a free-standing (110) film of 6 cation layers cut from tetragonal (P42/nmc) ZrO2 (indexed on a 3.6 × 3.6 × 5.2 Å cell, with 1 HCl taken up on each face per 26 Å² cell) was studied in LDA on r2SCAN+rVV10 geometries (remark: not checked against measurements; it may have no barrier to the lower form; only metastable), where its surface energy γ (mean of both faces, relative to the crystal and free HCl at 0 K) equals 0.76 J m⁻² and its energy with respect to the bulk monoclinic (P21/c) phase and isolated HCl at 0 K equals 264.0 meV per cation.
Within PBEsol on r2SCAN+rVV10 geometries, a free-standing (001) film of 6 cation layers cut from antipolar orthorhombic (Pbca) Hf0.5Zr0.5O2 (indexed on a 10.0 × 5.2 × 5.1 Å cell, Hf and Zr in alternate planes, bare) (remark: not checked against measurements; it may have no barrier to the lower form; only metastable) is found to have a surface energy γ (mean of both faces) of 1.77 J m⁻², an excess energy over the monoclinic bulk crystal (space group P21/c) of 524.9 meV per cation and an abs(E_vac(top face) − E_vac(bottom face)) of 0.00 eV.